rhombohedral NaCu$_3$Te$_2$ (sodium copper telluride) [R$\bar{3}$m, No. 166]
functional: HSE
net moment: 0.00 μB/atom

rhombohedral CuF$_6$ (copper fluoride) [R$\bar{3}$, No. 148]
functional: r²SCAN
net moment: 0.14 μB/atom

orthorhombic intermetallic La$_5$Pt$_2$In$_4$ [Pbam, No. 55]
functional: r²SCAN
net moment: 0.03 μB/atom

tetragonal TiW$_2$O$_6$ (titanium tungsten oxide) [P4$_2$/mnm, No. 136]
functional: GGA-PBEsol
net moment: 0.00 μB/atom

orthorhombic Li$_3$U$_2$N$_5$ (lithium uranium nitride) [Cmmm, No. 65]
functional: GGA-PBE
net moment: 0.00 μB/atom

orthorhombic Li$_2$Co$_2$VO$_8$As [Amm2, No. 38]
functional: r2SCAN+U
net moment: 0.00 μB/atom

tetragonal KTiF$_4$ (potassium titanium fluoride) [P4/mmm, No. 123]
functional: r2SCAN+U
net moment: 0.00 μB/atom

trigonal Tm$_2$O$_2$Te [P$\bar{3}$m1, No. 164]
functional: r²SCAN
remark: 4f moments left out
net moment: 0.00 μB/atom

Ca3La2N3 [I4/mmm]
functional: HSE
net moment: 0.00 μB/atom

orthorhombic SrPbHf$_2$O$_6$ (strontium lead hafnium oxide) [Pmn2$_1$, No. 31]
functional: GGA-PBE
net moment: 0.00 μB/atom

orthorhombic Mn$_{12}$F$_{23}$ (manganese fluoride) [Imm2, No. 44]
functional: r2SCAN+rVV10
net moment: 0.03 μB/atom

rhombohedral Hf$_4$Ta$_2$N$_5$ (hafnium tantalum nitride) [R$\bar{3}$m, No. 166]
functional: r²SCAN
net moment: 0.00 μB/atom

tetragonal iron(II) sulfide [P4$_2$/mnm, No. 136]
functional: r2SCAN+rVV10
net moment: 0.00 μB/atom

tetragonal Nb$_4$Ru$_2$C (niobium ruthenium carbide) [P4/mmm, No. 123]
functional: r2SCAN+rVV10
net moment: 0.00 μB/atom

orthorhombic Cs$_2$CuO$_3$ (cesium copper oxide) [Cmcm, No. 63]
functional: r2SCAN+rVV10
net moment: 0.00 μB/atom

tetragonal AcFe$_2$Ge$_2$ (actinium iron germanide) [I4/mmm, No. 139]
functional: r²SCAN
net moment: 0.00 μB/atom

monoclinic Li$_6$Mn$_5$O$_8$ (lithium manganese oxide) [C2, No. 5]
functional: r²SCAN
net moment: 0.00 μB/atom

orthorhombic Ra$_2$SrO$_6$ [Immm, No. 71]
functional: HSE
net moment: 0.00 μB/atom

ilmenite cadmium titanate [R$\bar{3}$, No. 148]
functional: r2SCANh
net moment: 0.00 μB/atom

cubic ScTc$_2$Si (scandium technetium silicide) [Fm$\bar{3}$m, No. 225]
functional: r²SCAN
net moment: 0.44 μB/atom

tetragonal RbIr$_2$Ge$_2$ (rubidium iridium germanide) [I4/mmm, No. 139]
functional: r²SCAN
net moment: 0.00 μB/atom

cubic intermetallic Ca$_8$Ni [Fm$\bar{3}$m, No. 225]
functional: GGA-PBE
net moment: 0.00 μB/atom

trigonal LuCu$_3$Se$_3$ (lutetium copper selenide) [P$\bar{3}$1m, No. 162]
functional: r²SCAN
net moment: 0.00 μB/atom

orthorhombic ordered ScGa$_{0.5}$Al$_{0.5}$ [Cmcm, No. 63]
functional: r²SCAN
remark: the magnetic order is undecided
net moment: 0.10 μB/atom